Formula; Symmetry; Case; Method; Remark; Result
orthorhombic CdS2SeZn2; #21; +0.5% equibiaxial strain in (001); r2SCAN; -; "energy relative to the unstrained cell 0.360 meV/atom; mean in-plane stress, positive in tension 0.567 GPa"
wurtzite-stannite Cu2MgSe4Si; -; sheared by +2.25% between the [010] and [100] axes; r2SCAN; -; "energy relative to the unstrained cell 0.838 meV/atom; shear stress 0.545 GPa"
In7Sn2; P-31m; +0.8% biaxial strain in the (11-20) plane; r2SCAN; -; "energy relative to the unstrained cell 0.606 meV/atom; mean in-plane stress, positive in tension 0.568 GPa"
rhombohedral GaIn4P3Sb2; #160; +1.6% equibiaxial strain in (11-20); r²SCANh+SOC; -; "energy relative to the unstrained cell 5.883 meV/atom; mean in-plane stress, positive in tension 1.966 GPa"
kesterite-type copper zinc tin sulfide; -; +2.4% equibiaxial strain in (001); PBEsol; -; "energy relative to the unstrained cell 5.752 meV/atom; mean in-plane stress, positive in tension 1.940 GPa"
CuPt-ordered AsGa2P; -; -0.5% equibiaxial strain in (0001); MS0; -; "energy relative to the unstrained cell 0.702 meV/atom; mean in-plane stress, positive in tension -1.034 GPa"
cubic BaCdPt4; #216; +2% equibiaxial strain in (001); PET-MAD-S 1.6 (machine-learned potential); -; "energy relative to the unstrained cell 7.203 meV/atom; mean in-plane stress, positive in tension 2.719 GPa"
trigonal Al2AsP; #156; uniaxial [0001] strain of +1.5%; GFN1-xTB (tight binding); -; "energy relative to the unstrained cell 1.820 meV/atom; uniaxial stress, positive in tension 1.802 GPa"
trigonal Cl6CsSnY; #149; -1.5% equibiaxial strain in (0001); mBEEF; -; "energy relative to the unstrained cell 1.846 meV/atom; mean in-plane stress, positive in tension -0.463 GPa"
tetragonal Al2GaN3; #119; uniaxial ε_[001] = -4.5%, ε_⊥ = 0; PBEsol; -; "energy relative to the unstrained cell 19.29 meV/atom; uniaxial stress, positive in tension -12.69 GPa"
tetragonal CSi6Sn; #111; -2.4% equibiaxial strain in (001); MS2; -; "energy relative to the unstrained cell 14.06 meV/atom; mean in-plane stress, positive in tension -5.098 GPa"
trigonal BGaInP3; #156; uniaxial [0001] strain of -3%; AM05; -; "energy relative to the unstrained cell 10.38 meV/atom; uniaxial stress, positive in tension -5.801 GPa"
cubic Al3As4Ga; #215; +1.5% equibiaxial strain in (001); GFN1-xTB (tight binding); -; "energy relative to the unstrained cell 2.360 meV/atom; mean in-plane stress, positive in tension 1.109 GPa"
rhombohedral N2SrZr; #166; +3.6% biaxial strain parallel to (0001), zero out-of-plane strain; PBEsol; -; "energy relative to the unstrained cell 43.01 meV/atom; mean in-plane stress, positive in tension 12.59 GPa"
tetragonal MgSO4 (magnesium sulphate); #82; uniaxial [001] strain of -0.5%; PET-OMat-S (machine-learned potential); -; "energy relative to the unstrained cell 0.027 meV/atom; uniaxial stress, positive in tension -0.095 GPa"
α-tin; -; +1% equibiaxial strain in (111); PET-MAD-S 1.6 (machine-learned potential); -; "energy relative to the unstrained cell 1.848 meV/atom; mean in-plane stress, positive in tension 0.814 GPa"
CsAuCdSe2; Cmme; +1.5% biaxial strain in the (001) plane; PET-OMAD-S (machine-learned potential); -; "energy relative to the unstrained cell 0.888 meV/atom; mean in-plane stress, positive in tension 0.313 GPa"
orthorhombic Ga5P4Sb; #44; +1% equibiaxial strain in (100); LDA; -; "energy relative to the unstrained cell 2.303 meV/atom; mean in-plane stress, positive in tension 1.739 GPa"
rhombohedral BeCd2S4Zn; #160; uniaxial [11-20] strain of -1.2%; r2SCAN; -; "energy relative to the unstrained cell 0.584 meV/atom; uniaxial stress, positive in tension -0.750 GPa"
monoclinic CaO2 (calcium peroxide); #15; -1.5% equibiaxial strain in (001); PET-OMat-S (machine-learned potential); -; "energy relative to the unstrained cell 3.446 meV/atom; mean in-plane stress, positive in tension -2.942 GPa"
wurtzite ZnTe; P63mc; +2.25% shear strain between [0001] and [1-100]; PBEsol+D3; -; "energy relative to the unstrained cell 0.791 meV/atom; shear stress 0.403 GPa"
palmierite-type Ba3Nb2O8; -; -1.6% equibiaxial strain in (0001); SevenNet-l3i5 (machine-learned potential); -; "energy relative to the unstrained cell 2.496 meV/atom; mean in-plane stress, positive in tension -1.395 GPa"
tetragonal CuInSe2 (copper indium diselenide); #115; -1.5% equibiaxial strain in (001); rSCAN; -; "energy relative to the unstrained cell 2.212 meV/atom; mean in-plane stress, positive in tension -1.002 GPa"
tetragonal F4La2S2Sr; #139; +1% equibiaxial strain in (001); r2SCAN; -; "energy relative to the unstrained cell 1.699 meV/atom; mean in-plane stress, positive in tension 1.480 GPa"
tetragonal As5BGa4; #119; uniaxial [100] strain of -2%; PBEsol; -; "energy relative to the unstrained cell 3.431 meV/atom; uniaxial stress, positive in tension -2.699 GPa"
Lu2PdAg; P4/mmm; +0.5% uniaxial strain along [110]; MACE-MPA-0 (machine-learned potential); -; "energy relative to the unstrained cell 0.145 meV/atom; uniaxial stress, positive in tension 0.427 GPa"
orthorhombic In3Ni3Rh3ScY2; #44; +1% equibiaxial strain in (010); PET-OMAD-S (machine-learned potential); -; "energy relative to the unstrained cell 1.918 meV/atom; mean in-plane stress, positive in tension 1.803 GPa"
hexagonal CsSe4TlY2; #187; uniaxial [0001] strain of +0.5%; MS-B86bl; -; "energy relative to the unstrained cell 0.141 meV/atom; uniaxial stress, positive in tension 0.259 GPa"
cubic GaNbO4 (gallium niobate); #216; uniaxial [110] strain of -0.75%; PBEsol; -; "energy relative to the unstrained cell 0.223 meV/atom; uniaxial stress, positive in tension -0.379 GPa"
tetragonal Cs2GeHgSe4; #121; uniaxial [110] strain of -3.6%; LDA; -; "energy relative to the unstrained cell 2.124 meV/atom; uniaxial stress, positive in tension -0.619 GPa"
monoclinic Ag2Br4Pb; #12; +1.5% equibiaxial strain in (010); r2SCAN; doubtful: it relaxed to a cell whose proportions differ from the given one's by over 8%; "energy relative to the unstrained cell 1.198 meV/atom; mean in-plane stress, positive in tension 0.393 GPa"
orthorhombic GeSi; #69; -1.5% equibiaxial strain in (001); Tersoff (force field); -; "energy relative to the unstrained cell 4.892 meV/atom; mean in-plane stress, positive in tension -2.331 GPa"